tetragonal Mg2ZnO3 (I4/mmm), +2.25% biaxial strain parallel to (001)
functional: MS2
CBM effective mass: 0.29 m_0

trigonal AlBP2 (P3m1), +3% uniaxial strain parallel to [1-100]
functional: LDA
theoretical VBM–CBM gap: 0.26 eV